DFT results

Calculations on Ru2O3 (space group C2/c) with r²SCAN yield a ΔEf of -0.95 eV atom⁻¹.

Calculations on LiBaSr₂Sc₂GaAs₂O₅ (space group Cmme) with r²SCAN yield a ΔEf of -2.63 eV atom⁻¹.

With r²SCAN, we obtain for MoNi2Si2 (space group Pbca) a ΔEf of -0.47 eV atom⁻¹.

Calculations on CuMnVSe₄ (space group Imma) with r2SCAN+rVV10 yield a ΔEf of -0.73 eV atom⁻¹.

Calculations on Na₂O (sodium oxide) (space group Fm3̄m) with SCAN yield a ΔEf of -1.40 eV atom⁻¹. Experiment gives Na2O (Fm-3m) a formation enthalpy of -414.22 kJ/mol (298.15 K).

With r2SCAN+rVV10, we obtain for TaNbTe₄ (space group P2₁/m) (spin-restricted) a ΔEf of -0.46 eV atom⁻¹.

With r²SCAN, we obtain for Nb₄C₃N (space group R3̄m) a ΔEf of -0.77 eV atom⁻¹.

With r2SCAN+U, we obtain for Cu2FeAlO5 (space group Pna21) a ΔEf of -1.71 eV atom⁻¹.

Calculations on GeSb₄Se₄ (space group P3̄m1) with r2SCAN+D4 yield a ΔEf of -0.17 eV atom⁻¹.

With rev-vdW-DF2, we obtain for TiSe₅ (space group Cmcm) a ΔEf of -0.58 eV atom⁻¹.

Calculations on Ga2AlB3 (space group P-3) with r²SCAN yield a ΔEf of 0.07 eV atom⁻¹.

Calculations on Nd₂Cu₂O₅ (space group Pbam) with r²SCAN yield a ΔEf of -2.34 eV atom⁻¹.

Calculations on Sr2Bi2O7 (space group Imma) with r2SCAN+rVV10 yield a ΔEf of -1.94 eV atom⁻¹.

Calculations on RbSrSi₂NH₆F₂₂ (space group P1) with r²SCAN yield a ΔEf of -2.32 eV atom⁻¹.

With r2SCAN+U, we obtain for LiMn₂MoO₄ (space group I4/mmm) a ΔEf of -2.00 eV atom⁻¹.

Calculations on MoNiIrSi₂ (space group P1̄) with r²SCAN yield a ΔEf of -0.50 eV atom⁻¹.

With r²SCAN, we obtain for BaAlSn₃ (space group P3) a ΔEf of -0.38 eV atom⁻¹.

Calculations on stannite Cu2ZnSiTe4 (space group I-42m) with r2SCAN+rVV10 yield a ΔEf of -0.21 eV atom⁻¹.

Calculations on ZrB₈ (space group Cm) with r²SCAN yield a ΔEf of -0.26 eV atom⁻¹.

Calculations on Fe₆CoRh₂ (space group I4/mmm) with r²SCAN yield a ΔEf of -0.18 eV atom⁻¹.

With r2SCAN+U, we obtain for Ni₂CrRuO₆ (space group R3̄) a ΔEf of -1.45 eV atom⁻¹.

With r2SCAN+rVV10, we obtain for IrO(NO₃)₂ (space group C2/c) a ΔEf of -0.37 eV atom⁻¹.

With r²SCAN, we obtain for AgGaAl2 (space group R-3m) a ΔEf of 0.02 eV atom⁻¹.

With r²SCAN, we obtain for Sc₂Mn₅ (space group Cm) a ΔEf of -0.01 eV atom⁻¹.